Relaxed structures from a DFT study of Zr on Sc's site next to interstitial H in Sc2O3 (Ia-3)

They can include metastable forms and reference structures, such as a clean host or a free molecule. Learned potentials proposed many of the starting structures, and made any amorphous part.

A periodic cell (HO96Sc63Zr, charge +2), relaxed in HSE06:
161
Lattice="0 9.8249 9.8249 -9.8249 -9.8249 0 0 -9.8249 9.8249" pbc="T T T"
O -1.512 -1.221 1.063
O -3.872 -3.421 1.175
O -6.076 -5.968 1.531
Sc -7.396 -7.386 2.464
Zr -4.574 -4.908 2.455
Sc -2.511 -2.339 2.48
Sc -0.344 0.005 2.458
O -8.658 -8.762 3.394
O -6.076 -3.855 3.387
O -3.759 -1.051 3.41
O -5.979 -8.296 3.745
O -3.859 -6.39 3.721
O -1.088 -1.528 3.737
O -8.307 -6.081 3.843
O -3.407 -3.738 3.825
O -1.509 1.159 3.847
Sc -4.938 -2.422 4.595
Sc -0.005 2.458 4.566
Sc -7.37 -9.473 4.918
Sc -7.399 -4.569 4.934
Sc -2.447 -0.336 4.938
Sc -2.445 -5.256 4.956
Sc -9.823 -12.281 5.264
Sc -4.931 -7.379 5.28
O -8.313 -10.99 5.976
O -3.401 -8.653 5.974
O -6.432 -6.077 5.984
O -1.525 -3.743 5.977
O -3.399 1.166 5.985
O -8.755 -8.309 6.079
O -1.072 -6.42 6.053
O -5.992 -3.396 6.072
O -3.848 -1.513 6.08
O -1.066 3.4 6.083
O -8.663 -13.664 6.428
O -6.077 -8.751 6.429
O -3.747 -5.978 6.415
O -8.664 -3.844 6.439
O -1.166 -1.069 6.425
Sc -7.38 -12.276 7.365
Sc -9.473 -9.824 7.367
Sc -4.559 -9.82 7.366
Sc -7.375 -7.371 7.37
Sc -2.455 -7.372 7.369
Sc -5.265 -4.912 7.373
Sc -0.352 -4.909 7.373
Sc -7.362 -2.455 7.366
Sc -2.458 -2.454 7.379
Sc -4.568 0.001 7.371
Sc -2.456 2.447 7.356
Sc -0.351 4.907 7.368
O -8.664 -15.805 8.305
O -6.082 -10.89 8.305
O -1.167 -8.756 8.304
O -8.665 -5.985 8.314
O -3.749 -3.844 8.305
O -6.083 -1.069 8.309
O -1.165 1.069 8.311
O -8.758 -11.339 8.658
O -3.835 -8.309 8.656
O -5.979 -6.429 8.657
O -1.516 -6.081 8.746
O -1.069 -3.397 8.655
O -8.763 -1.518 8.663
O -3.848 1.514 8.659
O -1.088 6.413 8.721
O -6.438 -13.57 8.751
O -3.404 -10.993 8.762
O -8.31 -8.658 8.758
O -6.434 -3.745 8.758
O -3.398 -1.166 8.755
O -1.534 3.742 8.752
Sc -4.947 -12.259 9.45
Sc -9.819 -7.375 9.471
Sc -0.005 -7.373 9.472
Sc -4.909 -2.459 9.476
Sc -2.513 5.241 9.712
Sc -7.398 -15.083 9.805
Sc -7.376 -10.175 9.817
Sc -2.459 -9.474 9.816
Sc -7.354 -5.275 9.81
Sc -2.456 -4.564 9.826
Sc -7.355 -0.339 9.821
Sc -2.451 0.343 9.815
Sc -9.772 -2.417 10.14
Sc -4.901 -7.366 10.174
Sc -0.007 -2.457 10.172
Sc -4.927 2.423 10.152
O -8.308 -13.569 10.897
O -6.421 -8.665 10.889
O -3.389 -6.085 10.895
O -8.35 -3.748 10.892
O -1.512 -1.162 10.894
O -6.426 1.176 10.89
O -3.41 3.759 10.895
O -8.755 -16.255 10.988
O -5.983 -11.35 10.991
O -1.065 -8.334 10.99
O -8.724 -6.448 10.993
O -3.841 -3.397 10.991
O -5.978 -1.507 10.992
O -1.071 1.524 10.994
O -8.659 -10.89 11.342
O -3.742 -8.77 11.338
O -6.074 -5.982 11.341
O -1.165 -3.842 11.34
O -8.653 -1.063 11.332
O -3.743 1.077 11.339
O -1.275 5.828 11.461
H -1.587 5.127 12.092
Sc -9.478 -14.738 12.281
Sc -7.4 -12.263 12.276
Sc -5.274 -9.816 12.272
Sc -7.34 -7.399 12.272
Sc -2.456 -7.371 12.286
Sc -9.304 -4.955 12.317
Sc -4.554 -4.913 12.282
Sc -2.454 -2.457 12.279
Sc -7.349 -2.436 12.288
Sc -5.26 0.001 12.288
Sc -0.347 -0.006 12.282
Sc -2.443 2.408 12.268
O -8.658 -8.757 13.223
O -1.166 -5.985 13.224
O -6.075 -3.838 13.216
O -3.743 -1.061 13.223
O -1.179 3.916 13.158
O -8.755 -13.222 13.578
O -5.976 -8.32 13.571
O -3.84 -6.431 13.575
O -8.731 -3.394 13.576
O -1.066 -1.503 13.576
O -6.433 -11 13.673
O -8.285 -6.09 13.679
O -3.39 -3.743 13.672
O -6.425 -1.159 13.666
O -1.518 1.193 13.668
Sc -9.811 -7.377 14.388
Sc -4.903 -2.455 14.384
Sc -7.369 -9.474 14.742
Sc -2.457 -5.261 14.74
Sc -2.459 -0.349 14.738
Sc -7.345 -4.544 14.759
Sc -4.91 -7.367 15.089
Sc -0.004 -2.451 15.093
O -8.31 -10.988 15.813
O -6.429 -6.076 15.81
O -1.515 -3.742 15.83
O -8.764 -8.301 15.896
O -5.98 -3.391 15.903
O -3.836 -1.512 15.906
O -6.083 -8.754 16.254
O -3.748 -5.982 16.261
O -1.167 -1.066 16.26
Sc -9.474 -9.814 17.186
Sc -7.37 -7.37 17.192
Sc -5.279 -4.918 17.183
Sc -2.456 -2.436 17.186
O -3.763 -3.836 18.12
O -5.991 -6.426 18.494
O -8.309 -8.66 18.574

A periodic cell (HO96Sc63Zr), relaxed in HSE06:
161
Lattice="0 9.8249 9.8249 -9.8249 -9.8249 0 0 -9.8249 9.8249" pbc="T T T"
O -1.507 -1.178 1.056
O -3.842 -3.421 1.155
O -6.082 -5.982 1.518
Sc -2.425 -2.507 2.441
Sc -7.369 -7.371 2.459
Sc -4.559 -4.928 2.45
Sc -0.343 -0.003 2.454
O -3.768 -1.224 3.295
O -8.644 -8.757 3.396
O -6.081 -3.839 3.392
O -3.848 -6.443 3.747
O -1.095 -1.509 3.737
O -5.982 -8.309 3.75
O -8.311 -6.072 3.842
O -3.39 -3.787 3.843
O -1.456 1.168 3.854
Sc -9.817 -7.364 4.569
Sc -4.898 -2.508 4.56
Sc -2.548 -0.294 4.842
Sc -7.369 -9.474 4.914
Sc -2.458 -5.277 4.917
Sc -7.375 -4.562 4.913
Sc -4.914 -7.374 5.266
Sc -0.02 -2.436 5.261
O -8.311 -10.989 5.986
O -3.396 -8.661 5.983
O -6.432 -6.081 5.978
O -1.52 -3.746 5.978
O -3.858 -1.501 6.044
O -8.754 -8.308 6.087
O -1.07 -6.429 6.082
O -5.983 -3.404 6.076
O -3.322 1.157 6.115
O -1.061 3.409 6.086
O -8.662 -13.663 6.429
O -6.078 -8.76 6.433
O -3.749 -5.985 6.431
O -8.657 -3.838 6.427
O -1.176 -1.056 6.419
Sc -2.45 -2.439 7.348
Sc -7.37 -12.284 7.369
Sc -9.485 -9.829 7.365
Sc -4.561 -9.826 7.369
Sc -7.371 -7.372 7.366
Sc -2.457 -7.367 7.367
Sc -5.264 -4.911 7.364
Sc -0.351 -4.906 7.368
Sc -7.363 -2.45 7.365
Sc -4.546 0.004 7.387
Sc -2.448 2.468 7.4
Sc -0.346 4.916 7.367
O -8.655 -15.806 8.306
O -6.076 -10.895 8.326
O -1.16 -8.754 8.305
O -8.654 -5.981 8.302
O -3.747 -3.841 8.301
O -6.077 -1.07 8.311
O -1.153 1.072 8.332
O -3.84 -8.305 8.646
O -8.751 -11.337 8.667
O -5.98 -6.423 8.652
O -6.43 -3.743 8.749
O -1.07 -3.39 8.656
O -8.752 -1.517 8.653
O -3.842 1.519 8.696
O -1.07 6.434 8.651
O -6.425 -13.571 8.759
O -3.394 -10.995 8.751
O -8.29 -8.656 8.773
O -1.515 -6.077 8.756
O -3.392 -1.167 8.751
O -1.498 3.756 8.771
Sc -4.906 -12.285 9.479
Sc 0.001 -7.366 9.479
Sc -4.908 -2.456 9.468
Sc 0 2.455 9.473
Sc -7.365 -15.09 9.821
Sc -7.362 -10.176 9.829
Sc -2.432 -9.482 9.8
Sc -7.375 -5.25 9.815
Sc -2.456 -4.563 9.823
Sc -7.364 -0.351 9.825
Sc -2.455 0.354 9.833
Sc -2.459 5.258 9.812
Sc -4.907 -7.337 10.147
Sc -9.818 -2.456 10.165
Sc -0.001 -2.455 10.177
Sc -4.914 2.451 10.187
O -8.297 -13.564 10.901
O -6.402 -8.655 10.933
O -3.404 -6.092 10.897
O -8.305 -3.739 10.892
O -1.514 -1.169 10.893
O -6.431 1.165 10.898
O -3.396 3.739 10.894
O -8.758 -16.249 10.992
O -5.945 -11.299 11.033
O -1.082 -8.314 10.998
O -8.779 -6.405 10.98
O -3.84 -3.396 10.985
O -5.977 -1.518 10.991
O -1.068 1.517 10.997
O -8.649 -10.891 11.349
O -3.749 -8.778 11.274
O -6.094 -5.972 11.326
O -1.163 -3.844 11.339
O -8.655 -1.067 11.336
O -1.157 5.961 11.317
O -3.747 1.064 11.354
Sc -9.48 -14.742 12.282
Sc -7.368 -12.281 12.278
Sc -2.496 -7.412 12.345
Sc -7.432 -7.33 12.262
Sc -9.48 -4.897 12.285
Sc -4.568 -4.901 12.276
Sc -7.37 -2.454 12.284
Sc -2.459 -2.456 12.282
Sc -5.267 -0.002 12.285
Sc -0.365 -0.001 12.284
Sc -2.461 2.452 12.282
Zr -5.203 -9.722 12.404
O -8.699 -8.748 13.218
O -1.178 -5.991 13.223
O -6.084 -3.841 13.221
O -3.749 -1.069 13.221
O -1.173 3.845 13.221
O -8.751 -13.211 13.57
O -6.128 -8.242 13.566
O -3.858 -6.37 13.567
O -8.765 -3.384 13.569
O -1.072 -1.517 13.573
O -6.397 -10.949 13.693
H -3.933 -8.842 13.713
O -8.332 -6.067 13.664
O -3.395 -3.731 13.668
O -6.431 -1.165 13.671
O -1.532 1.165 13.672
Sc -4.916 -2.456 14.384
Sc -0.02 2.462 14.383
Sc -2.457 -5.254 14.74
Sc -7.367 -4.566 14.744
Sc -2.463 -0.354 14.739
Sc -7.42 -9.449 14.763
Sc -4.828 -7.46 15.042
Sc -0.006 -2.453 15.091
O -8.315 -10.987 15.804
O -6.422 -6.089 15.795
O -1.515 -3.741 15.802
O -8.763 -8.301 15.909
O -5.984 -3.397 15.903
O -3.849 -1.516 15.903
O -6.059 -8.771 16.229
O -3.742 -6.001 16.244
O -1.167 -1.065 16.256
Sc -9.473 -9.823 17.201
Sc -7.348 -7.358 17.182
Sc -5.263 -4.931 17.173
Sc -2.46 -2.458 17.19
O -3.747 -3.847 18.122
O -5.979 -6.432 18.484
O -8.305 -8.658 18.58

A periodic cell (HO96Sc63Zr, charge -2), relaxed in HSE06:
161
Lattice="0 9.8249 9.8249 -9.8249 -9.8249 0 0 -9.8249 9.8249" pbc="T T T"
O -1.493 -1.173 1.073
O -3.853 -3.431 1.192
O -6.085 -5.961 1.422
Sc -4.66 -4.993 2.54
Sc -2.373 -2.563 2.541
Sc -0.329 0.01 2.453
Sc -7.273 -7.28 2.559
O -6.088 -3.7 3.321
O -8.634 -8.734 3.405
O -3.741 -1.077 3.415
O -3.664 -6.47 3.749
O -1.053 -1.438 3.742
O -5.941 -8.383 3.75
O -1.522 1.185 3.843
O -8.393 -6.07 3.866
H -5.957 -5.965 3.855
O -3.504 -3.775 3.897
Sc -4.939 -2.414 4.556
Sc -0.004 2.446 4.565
Zr -2.239 -5.179 4.745
Sc -7.261 -4.626 4.829
Sc -7.369 -9.498 4.923
Sc -2.454 -0.344 4.911
Sc -4.982 -7.234 5.199
Sc -0.129 -2.625 5.167
O -8.281 -10.985 5.994
O -3.391 -8.651 5.971
O -1.049 -6.408 6.03
O -3.402 1.176 5.975
O -8.767 -8.316 6.086
O -6.501 -6.059 6.124
O -1.627 -3.773 6.149
O -5.972 -3.406 6.062
O -3.858 -1.497 6.095
O -1.075 3.395 6.08
O -8.687 -13.69 6.429
O -6.077 -8.725 6.424
O -3.773 -5.961 6.437
O -8.655 -3.852 6.424
O -1.184 -1.097 6.423
Sc -7.391 -12.266 7.346
Sc -9.479 -9.861 7.336
Sc -4.567 -9.803 7.35
Sc -2.502 -7.357 7.336
Sc -7.376 -7.383 7.402
Sc -5.276 -4.919 7.398
Sc -0.361 -4.906 7.411
Sc -7.376 -2.48 7.35
Sc -2.474 -2.428 7.411
Sc -4.571 0.005 7.366
Sc -2.45 2.458 7.37
Sc -0.344 4.915 7.367
O -8.669 -15.815 8.312
O -6.079 -10.889 8.302
O -1.167 -8.752 8.302
O -8.675 -5.983 8.329
O -3.763 -3.834 8.348
O -6.086 -1.067 8.298
O -1.176 1.057 8.287
O -8.756 -1.512 8.649
O -3.847 1.518 8.644
O -1.07 6.432 8.635
O -8.761 -11.355 8.658
O -3.843 -8.303 8.657
O -5.994 -6.433 8.71
O -1.074 -3.391 8.699
O -6.431 -13.57 8.754
O -3.396 -10.991 8.757
O -8.327 -8.678 8.764
O -1.523 -6.079 8.751
O -6.45 -3.741 8.765
O -3.423 -1.157 8.776
O -1.529 3.738 8.757
Sc -4.903 -12.292 9.501
Sc -9.821 -7.368 9.483
Sc 0 -7.371 9.483
Sc -4.931 -2.458 9.474
Sc -7.384 -15.083 9.815
Sc -7.364 -10.173 9.811
Sc -2.448 -9.489 9.828
Sc -2.467 -4.558 9.835
Sc -7.366 -0.334 9.829
Sc -2.451 0.34 9.805
Sc -2.486 5.251 9.842
Sc -7.406 -5.267 9.865
Sc -4.916 -7.367 10.186
Sc -0.001 -2.457 10.182
Sc -4.922 2.448 10.152
Sc -0.001 7.368 10.163
O -8.321 -13.561 10.886
O -6.424 -8.653 10.895
O -3.394 -6.08 10.896
O -8.315 -3.732 10.913
O -1.525 -1.182 10.892
O -6.427 1.186 10.909
O -3.42 3.71 10.898
O -8.749 -16.244 11.006
O -5.983 -11.318 10.985
O -1.071 -8.302 10.989
O -8.744 -6.461 10.986
O -3.851 -3.394 11.003
O -5.966 -1.498 10.974
O -1.058 1.465 10.967
O -8.668 -10.874 11.321
O -3.739 -8.76 11.341
O -8.64 -1.054 11.328
O -3.747 1.028 11.304
O -1.167 5.962 11.257
O -6.073 -5.975 11.363
O -1.175 -3.85 11.351
Sc -2.452 2.385 12.237
Sc -9.485 -14.739 12.283
Sc -7.388 -12.247 12.274
Sc -5.253 -9.82 12.281
Sc -2.453 -7.371 12.284
Sc -7.383 -7.339 12.268
Sc -4.55 -4.914 12.29
Sc -7.336 -2.454 12.264
Sc -2.454 -2.462 12.29
Sc -5.259 -0.009 12.277
Sc -0.354 -0.024 12.277
Sc -9.549 -4.783 12.437
O -1.106 3.669 13.102
O -8.646 -8.766 13.214
O -1.19 -5.976 13.215
O -6.037 -3.849 13.22
O -3.732 -1.076 13.221
O -8.741 -13.227 13.563
O -5.975 -8.294 13.575
O -3.844 -6.432 13.576
O -8.607 -3.298 13.59
O -1.058 -1.545 13.569
O -6.443 -10.945 13.662
O -8.304 -6.062 13.691
O -3.382 -3.75 13.676
O -6.402 -1.18 13.665
O -1.496 1.111 13.662
Sc -9.786 -7.417 14.354
Sc -4.906 -2.456 14.384
Sc -7.359 -9.462 14.736
Sc -2.453 -5.269 14.741
Sc -7.358 -4.541 14.74
Sc -2.457 -0.354 14.747
Sc -9.802 -12.309 15.088
Sc -4.913 -7.36 15.091
O -8.303 -10.991 15.799
O -6.427 -6.075 15.807
O -1.517 -3.751 15.801
O -8.757 -8.315 15.902
O -5.982 -3.394 15.904
O -3.845 -1.515 15.905
O -6.083 -8.749 16.256
O -3.749 -5.974 16.256
O -1.16 -1.077 16.254
Sc -9.475 -9.832 17.194
Sc -7.374 -7.36 17.187
Sc -5.271 -4.904 17.196
Sc -2.456 -2.459 17.198
O -3.754 -3.84 18.132
O -5.988 -6.437 18.455
O -8.309 -8.654 18.577

A periodic cell (HO96Sc63Zr, charge +2), relaxed in DD-r2SCAN (23.5% exact exchange):
161
Lattice="0 9.7988 9.7988 -9.7988 -9.7988 0 0 -9.7988 9.7988" pbc="T T T"
O -1.51 -1.216 1.059
O -3.86 -3.411 1.171
O -6.062 -5.953 1.526
Zr -4.567 -4.896 2.448
Sc -7.378 -7.368 2.456
Sc -2.507 -2.333 2.471
Sc -0.342 0.004 2.452
O -8.636 -8.74 3.386
O -6.062 -3.844 3.38
O -3.751 -1.048 3.403
O -5.963 -8.274 3.734
O -3.849 -6.375 3.712
O -1.085 -1.525 3.726
O -8.285 -6.066 3.833
O -3.396 -3.728 3.814
O -1.507 1.156 3.838
Sc -4.925 -2.416 4.587
Sc -0.005 2.451 4.556
Sc -7.35 -9.45 4.905
Sc -2.439 -5.241 4.943
Sc -7.381 -4.559 4.922
Sc -2.442 -0.334 4.925
Sc 0.001 -2.45 5.248
Sc -4.918 -7.36 5.264
O -8.291 -10.962 5.959
O -3.392 -8.63 5.958
O -1.07 -6.404 6.038
O -6.416 -6.062 5.967
O -1.522 -3.733 5.961
O -3.39 1.162 5.969
O -8.733 -8.287 6.063
O -5.976 -3.388 6.057
O -3.839 -1.511 6.066
O -1.063 3.389 6.068
O -8.641 -13.629 6.411
O -6.062 -8.73 6.412
O -3.738 -5.962 6.398
O -8.642 -3.835 6.423
O -1.164 -1.066 6.409
Sc -7.361 -12.244 7.345
Sc -9.451 -9.799 7.348
Sc -4.55 -9.794 7.347
Sc -2.45 -7.353 7.35
Sc -7.345 -2.449 7.348
Sc -2.45 2.439 7.337
Sc -0.349 4.893 7.349
Sc -7.355 -7.352 7.35
Sc -5.25 -4.9 7.354
Sc -0.35 -4.896 7.354
Sc -2.451 -2.448 7.36
Sc -4.559 0 7.352
O -8.642 -15.763 8.282
O -6.067 -10.861 8.282
O -1.166 -8.734 8.282
O -8.642 -5.969 8.292
O -3.739 -3.835 8.283
O -6.069 -1.066 8.287
O -1.163 1.065 8.289
O -8.736 -11.31 8.635
O -3.827 -8.287 8.633
O -5.963 -6.413 8.634
O -1.067 -3.389 8.633
O -8.742 -1.516 8.64
O -3.838 1.51 8.636
O -6.421 -13.534 8.73
O -3.395 -10.965 8.74
O -8.288 -8.635 8.735
O -1.514 -6.066 8.724
O -6.418 -3.736 8.736
O -3.39 -1.163 8.733
O -1.53 3.73 8.73
O -1.086 6.396 8.696
Sc -4.934 -12.226 9.426
Sc -9.794 -7.356 9.448
Sc -0.006 -7.354 9.449
Sc -4.897 -2.453 9.454
Sc -2.507 5.225 9.686
Sc -7.38 -15.041 9.779
Sc -7.357 -10.147 9.792
Sc -2.453 -9.451 9.79
Sc -7.336 -5.259 9.785
Sc -2.451 -4.554 9.801
Sc -7.338 -0.338 9.795
Sc -2.445 0.339 9.79
Sc -4.889 -7.347 10.146
Sc -0.008 -2.451 10.144
Sc -9.751 -2.415 10.114
Sc -4.914 2.415 10.123
O -8.286 -13.534 10.868
O -6.405 -8.643 10.86
O -3.381 -6.07 10.866
O -8.328 -3.74 10.863
O -1.51 -1.16 10.865
O -6.411 1.172 10.86
O -3.4 3.749 10.867
O -8.733 -16.213 10.959
O -5.967 -11.322 10.964
O -1.062 -8.312 10.961
O -8.704 -6.431 10.965
O -3.833 -3.388 10.963
O -5.963 -1.505 10.963
O -1.068 1.519 10.965
O -8.637 -10.861 11.312
O -3.732 -8.748 11.309
O -6.06 -5.967 11.312
O -1.163 -3.833 11.31
O -8.632 -1.061 11.303
O -3.734 1.073 11.31
O -1.269 5.818 11.426
H -1.588 5.125 12.052
Sc -9.456 -14.699 12.249
Sc -7.382 -12.23 12.245
Sc -5.26 -9.791 12.24
Sc -7.322 -7.379 12.241
Sc -4.545 -4.901 12.25
Sc -2.449 -2.451 12.247
Sc -0.345 -0.007 12.249
Sc -2.437 2.402 12.237
Sc -2.45 -7.352 12.253
Sc -9.284 -4.943 12.285
Sc -7.331 -2.431 12.255
Sc -5.245 0 12.255
O -1.177 3.905 13.124
O -8.635 -8.735 13.188
O -1.164 -5.969 13.189
O -6.061 -3.829 13.181
O -3.734 -1.058 13.187
O -8.733 -13.187 13.542
O -5.961 -8.298 13.535
O -3.832 -6.415 13.539
O -8.712 -3.386 13.539
O -1.063 -1.5 13.539
O -6.417 -10.971 13.638
O -8.263 -6.075 13.644
O -3.382 -3.733 13.637
O -6.41 -1.157 13.631
O -1.515 1.189 13.633
Sc -4.891 -2.449 14.348
Sc -9.786 -7.357 14.352
Sc -7.351 -9.451 14.703
Sc -2.452 -5.246 14.701
Sc -7.327 -4.535 14.719
Sc -2.453 -0.347 14.699
Sc -4.898 -7.348 15.048
Sc -0.005 -2.445 15.051
O -8.288 -10.96 15.771
O -6.414 -6.061 15.768
O -1.513 -3.733 15.787
O -8.743 -8.279 15.855
O -5.964 -3.382 15.862
O -3.828 -1.509 15.864
O -6.068 -8.732 16.212
O -3.739 -5.966 16.219
O -1.165 -1.063 16.217
Sc -9.452 -9.789 17.141
Sc -7.352 -7.351 17.147
Sc -5.264 -4.905 17.138
Sc -2.45 -2.43 17.141
O -3.754 -3.826 18.071
O -5.975 -6.41 18.445
O -8.288 -8.638 18.526

A periodic cell (HO96Sc63Zr), relaxed in DD-r2SCAN (23.5% exact exchange):
161
Lattice="0 9.7988 9.7988 -9.7988 -9.7988 0 0 -9.7988 9.7988" pbc="T T T"
O -1.504 -1.175 1.055
O -3.833 -3.411 1.153
O -6.067 -5.965 1.516
Sc -4.549 -4.915 2.445
Sc -2.419 -2.501 2.435
Sc -0.341 -0.003 2.449
Sc -7.351 -7.351 2.454
O -3.757 -1.224 3.286
O -8.621 -8.735 3.387
O -6.066 -3.829 3.384
O -5.966 -8.286 3.741
O -3.839 -6.427 3.738
O -1.092 -1.506 3.728
O -8.289 -6.057 3.833
O -3.381 -3.778 3.834
O -1.455 1.166 3.845
Sc -9.792 -7.345 4.56
Sc -4.885 -2.502 4.551
Sc -2.539 -0.292 4.832
Sc -7.35 -9.451 4.902
Sc -2.451 -5.262 4.905
Sc -7.356 -4.552 4.901
Sc -0.019 -2.43 5.246
Sc -4.902 -7.355 5.251
O -8.289 -10.96 5.97
O -3.387 -8.638 5.967
O -6.415 -6.065 5.962
O -1.517 -3.736 5.962
O -3.849 -1.498 6.03
O -8.732 -8.286 6.072
O -1.067 -6.412 6.067
O -5.966 -3.395 6.061
O -3.312 1.154 6.101
O -1.058 3.399 6.071
O -8.639 -13.627 6.413
O -6.063 -8.738 6.417
O -3.739 -5.969 6.415
O -8.634 -3.828 6.411
O -1.175 -1.051 6.401
Sc -9.463 -9.802 7.346
Sc -7.352 -7.352 7.347
Sc -2.45 -7.347 7.348
Sc -5.248 -4.898 7.346
Sc -0.348 -4.893 7.349
Sc -7.344 -2.443 7.346
Sc -2.445 -2.433 7.329
Sc -0.344 4.903 7.348
Sc -7.351 -12.251 7.351
Sc -4.551 -9.8 7.35
Sc -4.536 0.005 7.369
Sc -2.441 2.462 7.382
O -8.632 -15.764 8.284
O -6.061 -10.865 8.305
O -1.158 -8.731 8.283
O -8.631 -5.964 8.28
O -3.737 -3.832 8.279
O -6.062 -1.066 8.289
O -1.151 1.068 8.311
O -8.729 -11.307 8.644
O -3.831 -8.283 8.624
O -5.964 -6.406 8.629
O -1.067 -3.38 8.634
O -8.73 -1.513 8.631
O -1.067 6.418 8.628
O -6.409 -13.535 8.738
O -3.385 -10.966 8.73
O -1.511 -6.061 8.734
O -6.413 -3.732 8.727
O -3.382 -1.164 8.73
O -3.833 1.516 8.674
O -1.494 3.746 8.749
O -8.268 -8.632 8.751
Sc -4.896 -2.449 9.447
Sc -4.893 -12.253 9.457
Sc 0.001 -7.346 9.456
Sc 0 2.449 9.45
Sc -7.346 -15.048 9.796
Sc -7.343 -10.147 9.804
Sc -2.426 -9.459 9.775
Sc -7.356 -5.233 9.789
Sc -2.449 -4.552 9.798
Sc -7.345 -0.348 9.8
Sc -2.449 0.351 9.808
Sc -2.453 5.242 9.787
Sc -4.895 -7.318 10.119
Sc -9.792 -2.45 10.137
Sc 0 -2.448 10.149
Sc -4.902 2.445 10.159
O -8.275 -13.527 10.872
O -6.386 -8.631 10.903
O -3.393 -6.076 10.868
O -8.283 -3.729 10.863
O -1.51 -1.166 10.865
O -6.415 1.162 10.87
O -3.387 3.729 10.865
O -8.736 -16.206 10.963
O -5.928 -11.269 11.005
O -1.079 -8.29 10.97
O -8.757 -6.387 10.951
O -3.83 -3.386 10.957
O -5.961 -1.514 10.963
O -1.065 1.514 10.969
O -3.738 -8.753 11.246
O -8.626 -10.861 11.32
O -6.078 -5.955 11.297
O -1.161 -3.835 11.31
O -8.632 -1.064 11.307
O -3.737 1.061 11.326
O -1.154 5.944 11.287
Sc -9.457 -14.702 12.25
Sc -7.348 -12.247 12.247
Sc -7.413 -7.311 12.23
Sc -4.558 -4.889 12.245
Sc -2.453 -2.45 12.25
Sc -2.486 -7.389 12.309
Sc -9.457 -4.884 12.253
Sc -7.351 -2.447 12.252
Sc -5.252 -0.002 12.253
Sc -0.362 -0.001 12.252
Sc -2.455 2.446 12.25
Zr -5.187 -9.696 12.373
O -8.676 -8.726 13.183
O -1.175 -5.974 13.187
O -6.069 -3.831 13.186
O -3.739 -1.065 13.186
O -1.171 3.835 13.186
O -8.729 -13.175 13.535
O -6.115 -8.217 13.532
O -3.849 -6.354 13.531
O -8.743 -3.375 13.534
O -1.069 -1.514 13.538
O -8.311 -6.051 13.63
O -3.386 -3.721 13.633
O -6.414 -1.163 13.636
O -1.528 1.163 13.638
O -6.382 -10.921 13.66
H -3.929 -8.826 13.684
Sc -4.903 -2.45 14.349
Sc -0.02 2.455 14.348
Sc -7.401 -9.425 14.724
Sc -2.452 -5.239 14.702
Sc -7.347 -4.557 14.705
Sc -2.457 -0.352 14.7
Sc -4.817 -7.438 15.003
Sc -0.006 -2.447 15.05
O -8.293 -10.958 15.762
O -6.404 -6.075 15.751
O -1.512 -3.73 15.761
O -8.741 -8.279 15.868
O -5.967 -3.388 15.862
O -3.84 -1.512 15.862
O -6.044 -8.749 16.187
O -3.732 -5.984 16.202
O -1.165 -1.062 16.214
Sc -7.329 -7.34 17.138
Sc -5.247 -4.918 17.129
Sc -2.454 -2.452 17.145
Sc -9.45 -9.797 17.156
O -3.738 -3.837 18.075
O -5.963 -6.415 18.435
O -8.282 -8.635 18.532
